Calculated properties

We ran RPBE-D3(0) on r2SCAN+rVV10 geometries on an isolated Se atom on free-standing pristine single-layer 1H-WSe2 (TS geometry for crossing the membrane) (remark: bonds of the sheet break open; new bonds form within the sheet; the top is a crossing of two spin states, not a saddle; changing places with one of the sheet's atoms may be far easier) and found that its magnetic moment from the integrated net spin density is 2 μ_B.